DFT results

clean GaAs(110) surface, C atom (bonded to H and 2 C, and to Ga of the surface) of intact adsorbed MgCp2, adsorbate coverage of 0.74 per nm²
functional: HSE06 ΔSCF on r²SCAN+rVV10 geometries
remark: not checked against measurements; partly dissociated, with a bond stretched by over 18%
C 1s binding energy minus that of C bonded to H, 2 C and Mg in gaseous MgCp2: -1.01 eV

reaction Al(hfac)I* → Al(hfac)* + I* on Al/Cu-terminated θ-CuAl2(101), hfac: hexafluoroacetylacetonate
functional: RPBE//rev-vdW-DF2
remark: this method puts whole depositions too far uphill
reaction energy with each species adsorbed separately: 0.05 eV

sphalerite-type CdTe, substitutional Ru impurity at the Cd site (RuCd), net magnetization 1 μB (q = +1), 2 μB (q = 0), metastable geometry for q = 0
functional: HSE
remark: such barriers missed their lab check, and real ones can be far lower
ΔE_b for e⁻ capture (Marcus), initial charge state +1: 0.38 eV
Marcus activation energy for hole capture by the defect in charge state 0: 0.07 eV

gas-phase dissociative electron attachment e⁻ + Ti(NMe2)3(SMe) → Ti(NMe2)2(SMe) + NMe2⁻
functional: ωB97M-V//ωB97X-D3(BJ)
remark: not checked against measurements
minimum energy thermochemically required for the reaction at 0 K: 2.80 eV

amorphous gallium zinc oxide with an atomic Ga:Zn ratio of 2:1, O atom (bonded to 3 Ga; 3.33 Å from the defect) at an O vacancy (charge +2; the missing O was bonded to 2 Ga and 1 Zn; nearest metals Ga at 1.9 Å, Ga at 2.1 Å, Zn at 2.5 Å, Ga at 3.4 Å and Ga at 3.5 Å)
functional: LAK on r²SCAN geometries
remark: such values missed their lab check; a learned potential made the glass
nuclear quadrupole coupling constant C_Q of ¹⁷O: 4.36 MHz

N vacancy in the vicinity of the a-Si3N4/a-Al2O3 interface, 4.1 Å deep in the a-Si3N4 layer measured from interface 2, bonded to 2 Si
functional: HSE
remark: one site in one model; this method missed its lab check
0/-1 CTL referenced to the VBM of amorphous Al2O3: 5.11 eV
thermodynamic transition level (0/-1), energy below the conduction band minimum of amorphous Al2O3: 0.33 eV

hexagonal SiC in P6_3mc, interstitial He atom at the Si-type core of the Frank partial of vacancy character, 4H polytype, b = 1/4[0001], line direction ⟨11-20⟩, fault plane (0001), lowest-energy core found, one defect every 12.3 Å along the line
functional: r²SCAN
He nearest-neighbour distance at the dislocation core (q = 0): 2.31 Å
net atomic charge of He at the dislocation core from Löwdin population analysis, charge state 0: 0.06 e
distance of the lowest-energy site from the dislocation core centre, charge state 0: 0.7 Å
Voronoi excess volume, before segregation, of its most favourable core site at charge 0: 12.7 %

monoclinic HfO2 in P2_1/c, defect pair of a substitutional Ba impurity at the Hf site and a substitutional W impurity at the Hf site (BaHf–WHf), charge -2, spin 1, about C1 symmetry, nucleus: Hf with 7 O at 1.93 to 2.48 Å, 3.53 Å from the atom with the most spin
functional: r²SCAN on HSE06 geometries
remark: hardly checked against measurements for such a metal; the isotropic part lacks core polarization
¹⁷⁷Hf isotropic hyperfine parameter a_iso: 5.28 MHz
axial part (A∥ − A_iso)/2 of the ¹⁷⁷Hf hyperfine tensor: 0.43 MHz

bond scission of adsorbed CHCF2 that gives CCF2* and H* on rhodium (100)
functional: harmonic transition-state theory on optB88-vdW//rev-vdW-DF2
remark: the same calculation in rev-vdW-DF2 missed its lab check on barriers
log10 of the forward rate constant in s⁻¹ at 200 °C: 9.3
log10 of the forward rate constant in s⁻¹ at 300 °C: 10.1
log10 of the forward rate constant in s⁻¹ at 400 °C: 10.6
log10 of the reverse rate constant in s⁻¹ at 300 °C, per site at unit coverages: 5.7

added Y atom in a-Ti47N33O20, optimized from starting points in the largest free-volume pockets, avg. over sites
functional: PBEsol on r²SCAN geometries
remark: not checked against measurements; a learned potential made the glass
E_sol vs. bulk Y: -1.69 eV

tetragonal MoSi2 in I4/mmm, interstitial S diffusion, along the fastest diffusion direction, in the (001) plane
functional: PBEsol + harmonic transition-state theory on rescaled r²SCAN geometries and vibrations
remark: not checked against measurements; most of the impurity would be trapped at vacancies, so a measured diffusivity would be lower
log10 diffusivity (m²/s, T = 100 °C): -20.8
log10 diffusivity (m²/s, T = 400 °C): -14.6
log10 diffusivity (m²/s, T = 800 °C): -11.7
diffusion activation energy Q (from the slope of the Arrhenius plot at 400 °C): 1.03 eV
log10 of the diffusion pre-exponential factor D_0 (m²/s) at 400 °C: -6.9

pristine C54 TiSi2(001), surface Ti atom (bonded to 7 Si, and to F and C of the adsorbate; level with the adsorbate-free surface's top heavy atom; one of 2 alike) beside intact adsorbed CF2, adsorbate coverage of 0.64 per nm²
functional: r²SCAN ΔSCF on r²SCAN+rVV10 geometries
remark: its lab check passed, but had no case like this; the thin slab distorts; the surface is metastable, as it has a lower form; its calibration, in a metal, may not carry over; at best metastable, as a reacted form is lower
Ti 2p3/2 core-level binding energy relative to E_F (calibrated against one experimental peak): 453.87 eV

(111) SrF2 surface, reaction Sr(OCH3)2* → Sr vacancy + Sr(OCH3)2(g) at a top Sr atom (originally bonded to 7 F), cell area 1.29 nm²
functional: RPBE//r²SCAN+rVV10
remark: not checked against measurements
ΔE_des of the etch product: 4.42 eV

Ge on Hf's site near the interface of amorphous HfO2 on amorphous SiO2, 0.1 Å into the amorphous HfO2 from interface 2, at a site bonded to 7 O
functional: HISS
remark: one site in one model; includes a wider rearrangement of the stack; not converged with the cell's size; the same calculation in HSE06 missed its lab check
0/-2 CTL referenced to the VBM of amorphous HfO2: 3.70 eV

amorphous In-Zn oxide (In:Zn = 2:1), O atom (neighbours Zn at 2.02 Å (which has 4 O), In at 2.06 Å (5 O), In at 2.16 Å (4 O), In at 2.24 Å (6 O)), defect-free, quenched sample 1, 1 eV broadening, energy scale calibrated to ZnO's measured peak
functional: r²SCAN with half a core hole
remark: not checked against measurements; a learned potential made the glass
absolute height of the 1st of 3 peaks in the oxygen K-edge absorption spectrum: 0.71 Mb
σ_peak (O K-edge, 2nd of 3 peaks): 1.37 Mb
O K-edge NEXAFS cross section at the 3rd of 3 maxima: 1.07 Mb

pristine Pd(111), O atom (in CO; bonded to C) of the adsorbed product of the step CoCp(CO)2 → Co(C5H5)(CO)* + CO*, adsorbate coverage of 0.95 per nm²
functional: RPBE ΔSCF on r²SCAN+rVV10 geometries
remark: its lab check passed, but had no case like this; may be in another magnetic state; the product may have lower forms
O 1s core-level binding energy relative to E_F (calibrated against one experimental peak): 530.77 eV

(111)-oriented CoSi2 with a bare surface ending in the atomic planes Si, Co, Si, Nb atom (in Cl3Nb; bonded to 3 Cl, and to 4 Si and 3 Co of the surface) of reacted NbCl5 (split into Cl3Nb (on Co and Si) and 2 × Cl (on Si)), adsorbate coverage of 0.91 per nm²
functional: r²SCAN ΔSCF on r²SCAN+rVV10 geometries
remark: its lab check passed, but had no case like this; its calibration, in a metal, may not carry over; other products may be lower; less sure for a transition metal in a compound
Nb 3d5/2 core-level binding energy relative to E_F (calibrated against one experimental peak): 203.84 eV

InAs(110) clean surface, reaction H2O → OH* + H* (dissociative adsorption), surface supercell of 1.57 nm²
functional: transition-state theory on HSE06-D3(BJ)//r²SCAN+rVV10
remark: r2SCAN+rVV10 missed its lab check on barriers
log10 r (r in s⁻¹ per free site), from the gas phase at 1 Torr and 100 °C: -7.9
log10 r (r in s⁻¹ per free site), from the gas phase at 1 Torr and 200 °C: -5.7
log10 r (r in s⁻¹ per free site), from the gas phase at 1 Torr and 300 °C: -4.2
log10 r (r in s⁻¹ per free site), from the gas phase at 1 Torr and 400 °C: -3.2
log10(k/s⁻¹) from the adsorbed state at 100 °C: -7.7
log10(k/s⁻¹) from the adsorbed state at 200 °C: -3.4

a 4-atom Nb cluster on monolayer MoTe2, lowest form found, unreacted with the surface
functional: rev-vdW-DF2
remark: the same calculation in r2SCAN+rVV10 missed its lab check; the program warned about an electronic state
energy released per atom on forming the adsorbed cluster from free gas-phase atoms (positive if exothermic): 4.57 eV

non-polar orthorhombic (Pbcn) Hf0.5Zr0.5O2 with Sn on 6.25% of the cation sites, clamped to the polar phase's (001) plane at -2% biaxial strain, in its own lowest orientation, one quasi-random Hf15Zr15Sn2O64 cell
functional: r²SCAN+rVV10
remark: not checked against measurements
min(a_pc, b_pc, c_pc): 4.936 Å
intermediate pseudocubic lattice constant: 5.150 Å
pseudocubic long-axis length: 5.708 Å

SiH3SiH2SiH2/CoSi(100) (Co/Si termination, acac precoverage 2.6 × 10¹⁴ cm⁻²), 1.56 nm² cell, acac: acetylacetonate
functional: r²SCAN+rVV10//rev-vdW-DF2
remark: the same calculation in rev-vdW-DF2 missed its lab check on clean surfaces; the slab's lower magnetic state isn't used
formation energy relative to SiH4(g) and H2(g): -1.51 eV

pristine Al(110) after an uptake of 6.7 Br atoms nm⁻², recoil ejection of Al from the surface, 0 K, 0.90 nm² cell, one trajectory: Al kicked outward along the normal with 9.541 eV, 7 Al-Al and 2 Al-Br bonds to the surface, 2.24 Å below the topmost atom
functional: r²SCAN molecular dynamics
potential energy change at 239.16 fs: 6.19 eV
potential energy change at 256.16 fs: 4.89 eV

added K atom in a-Cu50Ta50, optimized from starting points in the largest free-volume pockets, avg. over sites
functional: RPBE on r²SCAN geometries
remark: not checked against measurements; a learned potential made the glass
E_sol vs. bulk K: 4.29 eV
E_sol at the saddle point of the easiest hop, referenced to bulk K: 5.62 eV

amorphous oxide with a metal composition of In:Ga:Zn = 5:1:6, In atom (bonded to 4 O; to 5 O without the defect; 3.52 Å from the defect) at two interstitial H from a split H2 (charge 0; as one H on metal and a hydroxyl; the metals nearest to either H are Zn at 1.7 Å, Zn at 1.8 Å, In at 2.7 Å, Zn at 2.7 Å and Zn at 2.7 Å)
functional: r²SCAN
remark: such values missed their lab check, which had only other elements; a learned potential made the glass
¹¹⁵In C_Q: -102 MHz
quadrupolar asymmetry: 0.60